Crystal & Space group & Case & Method & Remark & Result \\
\hline
RbK₄CuAs₂ & R3̄m & - & HLE16 & doubtful & reciprocal of the direction-averaged inverse hole effective mass 1.661 m0 \\
TaRu₆Al₅ & Cmmm & - & MACE-MPA-0 (machine-learned potential) & - & bulk modulus 219 GPa \\
Mn₂NiMoO₆ & R3 & under an applied pressure of 2 GPa & GGA-PBEsol & doubtful & D(E) averaged from about 0.2 eV below to about 0.2 eV above E_F 0.593 states/eV per atom; spin polarization near the Fermi level 12.54 %; largest atomic spin magnetic moment 3.324 μ_B \\
Ba2In2O5 & Ima2 & - & DFT-LDA & doubtful: it includes the strain energy of another functional's geometry & formation enthalpy -2.35 eV/atom \\
BaHfN2O8 & P-3 & - & MACE-MPA-0 (machine-learned potential) & without LO-TO splitting & top zone-centre optical mode 947 cm-1 \\
V₅Co₆Si & Cmmm & - & BEEF-vdW & - & magnetic moment 0.87 μB/atom \\
NbTaGe & I4/mmm & - & HSE12s & - & calculated energy band gap 0.00 eV \\
Li₂TiBr₆ & P3̄1m & - & CAM-B3LYP & - & calculated lowest direct band-gap energy E_dir 5.672 eV \\